crystal, symmetry, case, functional, lowest optical phonon at the zone centre (negative if imaginary) [cm⁻¹]
Ni3AgAu2In6, R-3, +3% biaxial strain in the (0001) plane, PET-MAD-S 1.6 (machine-learned potential), 49.56